According to PBEsol at r2SCAN's lattice, the vacancy-N pair (V_La–N_O) in rhombohedral lanthanum aluminium oxide (charge +2, C1 symmetry) (remark: the structure may be metastable in r2SCAN; further local modes may be missing) has an average N–O bond length over 2 bonds to the defect N of 1.296 Å.